DFT results

When Mg2RhGa3 [P6_3/mmc] is calculated with r2SCAN meta-GGA, the field gradient Vzz (Ga) is -6.83 ×10²¹ V/m², the field gradient's asymmetry (Ga) is 0.61, the quadrupole coupling size (Ga) is 28.3 MHz and the highest NQR line (Ga) is 15.0 MHz.

When Ca2SnBi [P4/mmm] is calculated with r2SCAN+rVV10, the field gradient Vzz (Ca) is 1.14 ×10²¹ V/m², the field gradient's asymmetry (Ca) is 0.51, the quadrupole coupling size (Ca) is 1.13 MHz, the highest NQR line (Ca) is 0.235 MHz, the field gradient Vzz (Sn) is -26.3 ×10²¹ V/m² and the field gradient's asymmetry (Sn) is 0.00.